Calculated properties

- C6HBr2N3O6 [C2]: r2SCAN+D3(BJ) minimum distance from C to its nearest neighbors 1.081 Å, first-shell C bond distance (max.) 1.481 Å
- C18H8N4O2 [C2/m]: HSE06+D3 minimum distance from C to its nearest neighbors 1.083 Å, first-shell C bond distance (max.) 1.480 Å
- C24H16S2 [P21/c]: HSE06+D3 minimum distance from C to its nearest neighbors 1.083 Å, first-shell C bond distance (max.) 1.495 Å
- C6H9N3S2 [P21]: rVV10 minimum distance from C to its nearest neighbors 1.084 Å, first-shell C bond distance (max.) 1.693 Å
- carbon [C2/m]: r²SCAN minimum distance from C to its nearest neighbors 1.519 Å, first-shell C bond distance (max.) 1.586 Å